Simulation summary

ordered Cs<sub>2</sub>Ba<sub>0.5</sub>Sr<sub>0.5</sub>CdAs<sub>2</sub> in I-42m; PBEsol+D3; energy of formation -0.63 eV/atom
Cu<sub>3</sub>CdMgSi in P6<sub>3</sub>mc; r²SCAN; energy of formation -0.14 eV/atom